When CdBeSe2 in P-4m2, No. 115 is calculated with DFT (r2SCAN), the r2SCAN-calculated gap in the absence of spin-orbit effects is 2.04 eV.
We ran DFT (r2SCAN) on Rb2LiScF6 in Fm-3m, No. 225 and found that its r2SCAN-calculated gap in the absence of spin-orbit effects is 7.58 eV.
When YBi2ScO6 in R3 is calculated with DFT (r2SCAN), the r2SCAN-calculated gap in the absence of spin-orbit effects is 3.55 eV.
When tetragonal BiOBr in P4/nmm, No. 129 is calculated with DFT (r2SCAN), the r2SCAN-calculated gap in the absence of spin-orbit effects is 2.55 eV. In the lab, BiOBr (P4/nmm) shows a band gap of 2.8 eV.
We ran DFT (r2SCAN) on Na2OsO5 in Cc and found that its r2SCAN-calculated gap in the absence of spin-orbit effects is 1.84 eV.
We ran DFT (r2SCAN) on Rb2Mg3O4 in C2/c, No. 15 and found that its r2SCAN-calculated gap in the absence of spin-orbit effects is 3.72 eV.
When RbCuC2 in P4_2/mmc, No. 131 is calculated with DFT (r2SCAN), the r2SCAN-calculated gap in the absence of spin-orbit effects is 2.02 eV.
When C14H21NO3 in P2_1, No. 4 is calculated with DFT (r2SCAN), the r2SCAN-calculated gap in the absence of spin-orbit effects is 3.80 eV.
We ran DFT (r2SCAN) on C14H11NO2S in P-1, No. 2 and found that its r2SCAN-calculated gap in the absence of spin-orbit effects is 3.86 eV.
We ran DFT (r2SCAN) on K2HfF6 in C2/c, No. 15 and found that its r2SCAN-calculated gap in the absence of spin-orbit effects is 7.18 eV.
We ran DFT (r2SCAN) on RbKGeBr4 in I4mm and found that its r2SCAN-calculated gap in the absence of spin-orbit effects is 1.20 eV.
We ran DFT (r2SCAN) on Cs2NaAlBi2 in Ibam, No. 72 and found that its r2SCAN-calculated gap in the absence of spin-orbit effects is 1.11 eV.
When Li2YBiS4 in P2/m, No. 10 is calculated with DFT (r2SCAN), the r2SCAN-calculated gap in the absence of spin-orbit effects is 2.36 eV.
When C7H7ClN2 in Cc, No. 9 is calculated with DFT (r2SCAN), the r2SCAN-calculated gap in the absence of spin-orbit effects is 3.55 eV.
When Y2NCl3 in Pbcn is calculated with DFT (r2SCAN), the r2SCAN-calculated gap in the absence of spin-orbit effects is 4.09 eV.
We ran DFT (r2SCAN) on ScNb3(PO4)6 in R3, No. 146 and found that its r2SCAN-calculated gap in the absence of spin-orbit effects is 3.49 eV.